Simulation summary

GaN, B_Ga–S_N center, defect charge +1, Cs point symmetry | PBEsol at r²SCAN's lattice | mean separation of the defect's boron atom from 3 neighbouring nitrogen atoms 1.596 angstrom